Calculated properties

Formula	Space group	System	Functional	Result
ScInGa<sub>2</sub>O<sub>6</sub>(10-10) surface	P-3m1	5.7 Å thick	PBE+rVV10L	ionization potential (IP) 6.69 eV
V<sub>4</sub>GeS<sub>8</sub>	I-4m2	neutral vanadium vacancy, calculated in a cell of 26 atoms	PBE	D(E) averaged from about 0.4 eV below to about 0.4 eV above E<sub>F</sub> 0.365 states/eV per atom; DOS spin polarization near E<sub>F</sub> -27.72 %; net spin magnetic moment per cell 6.999 μ_B; maximum spin magnetic moment on a single atom 1.148 μ_B